Simulation summary

ScMg$_{5}$Rh$_{6}$ (space group Cmmm) by DFT (r2SCAN) → interband ε2 (0.5 eV) 52, interband ε2 (0.75 eV) 33, interband ε2 (1 eV) 19, interband ε2 (1.25 eV) 11, interband ε2 (1.5 eV) 9.1, interband ε2 (2 eV) 14
La$_{3}$Ge$_{2}$Si$_{2}$ (space group C2/m) by DFT (r2SCAN) → interband ε2 (0.5 eV) 33, interband ε2 (0.75 eV) 28, interband ε2 (1 eV) 26, interband ε2 (1.25 eV) 26, interband ε2 (1.5 eV) 22, interband ε2 (2 eV) 19
UFeGa (space group P-62m) by DFT (r2SCAN) → interband ε2 (0.5 eV) 76, interband ε2 (0.75 eV) 60, interband ε2 (1 eV) 42, interband ε2 (1.25 eV) 36, interband ε2 (1.5 eV) 33, interband ε2 (2 eV) 25
Ca$_{2}$LaGa$_{4}$ (space group Immm) by DFT (r2SCAN) → interband ε2 (3 eV) 9.8, interband ε2 (5 eV) 7.8
Ca2Ir3GaGe4 (space group P-4m2) by DFT (r2SCAN) → interband ε2 (3 eV) 9.0, interband ε2 (5 eV) 6.9
Ca$_{2}$Mg$_{3}$ (space group P4/mmm) by DFT (r2SCAN) → interband ε2 (0.5 eV) 61, interband ε2 (0.75 eV) 27, interband ε2 (1 eV) 17, interband ε2 (1.25 eV) 18, interband ε2 (1.5 eV) 13, interband ε2 (2 eV) 7.8
Zr$_{4}$Sn (space group Imma) by DFT (r2SCAN) → interband ε2 (0.5 eV) 100, interband ε2 (0.75 eV) 60, interband ε2 (1 eV) 45, interband ε2 (1.25 eV) 36, interband ε2 (1.5 eV) 27, interband ε2 (2 eV) 22
Ti$_{3}$Mn$_{2}$Pt (space group P4/mmm) by DFT (r2SCAN) → interband ε2 (3 eV) 24, interband ε2 (5 eV) 11
Ba$_{2}$PdPtAu$_{6}$ (space group C2/m) by DFT (r2SCAN) → interband ε2 (0.5 eV) 25, interband ε2 (0.75 eV) 20, interband ε2 (1 eV) 13, interband ε2 (1.25 eV) 13, interband ε2 (1.5 eV) 15, interband ε2 (2 eV) 18
SrPtSn2 (space group Cmcm) by DFT (r2SCAN) → interband ε2 (3 eV) 10, interband ε2 (5 eV) 6.0
YSc$_{2}$CBi (space group P4/mmm) by DFT (r2SCAN) → interband ε2 (0.5 eV) 14, interband ε2 (0.75 eV) 15, interband ε2 (1 eV) 26, interband ε2 (1.25 eV) 20, interband ε2 (1.5 eV) 13, interband ε2 (2 eV) 8.3
Ba$_{3}$Zn$_{2}$Bi$_{4}$ (space group C2/m) by r2SCAN+rVV10 → interband ε2 (0.5 eV) 29, interband ε2 (0.75 eV) 20, interband ε2 (1 eV) 9.7, interband ε2 (1.25 eV) 13, interband ε2 (1.5 eV) 13, interband ε2 (2 eV) 13
Y$_{2}$Ir$_{3}$ZnSi$_{4}$ (space group P$\bar{4}$m2) by DFT (r2SCAN) → interband ε2 (3 eV) 8.3, interband ε2 (5 eV) 8.3
V$_{2}$Co$_{9}$Ga (space group P4/mmm) by DFT (r2SCAN) → interband ε2 (0.5 eV) 64, interband ε2 (0.75 eV) 62, interband ε2 (1 eV) 55, interband ε2 (1.25 eV) 56, interband ε2 (1.5 eV) 52, interband ε2 (2 eV) 39
Mg$_{4}$HfNb$_{3}$N$_{8}$ (space group R$\bar{3}$m) by DFT (r2SCAN) → interband ε2 (0.5 eV) 20, interband ε2 (0.75 eV) 5.4, interband ε2 (1 eV) 1.7, interband ε2 (1.25 eV) 0.64, interband ε2 (1.5 eV) 0.29, interband ε2 (2 eV) 0.22
Ba$_{2}$Sc$_{2}$Sb$_{2}$S (space group I4/mmm) by r2SCAN+rVV10 → interband ε2 (0.5 eV) 26, interband ε2 (0.75 eV) 13, interband ε2 (1 eV) 7.6, interband ε2 (1.25 eV) 5.1, interband ε2 (1.5 eV) 5.3, interband ε2 (2 eV) 8.4